Simulation summary

compound  system  theory  remark  number of contacts per unit area between film Zr and electrode Pt atoms [per nm²]  minimum d(Zr–Pt) across the interface (film Zr, electrode Pt) [angstrom]  average Zr(film)–Pt(electrode) contact distance [angstrom]
polar orthorhombic Hf0.5Zr0.5O2(111) thin film (space group Pca2_1) with platinum (111) top and bottom electrodes shorted together  10 cation monolayers, chemically ordered alloy, epitaxially strained fcc Pt, ideal abrupt monodomain, nonpolar reference cubic fluorite, at the interface carrying the positive polarization bound charge  r2SCAN+rVV10  not checked against measurements; an electrode reconstructed  13.3  2.88  3.25